DFT results

Compound; Space group; Method; Cell volume per atom [Å^3/atom]
Al1 Ni2; P-3m1, #164; DFT (r2SCAN); 11.2